{"compound": "ferroelectric orthorhombic ZrO2", "system": "Ba_{Zr}", "method": "DD-RSH-CAM", "emission bandwidth at 300 K for electron capture by a center of charge -1 [eV]": 0.84}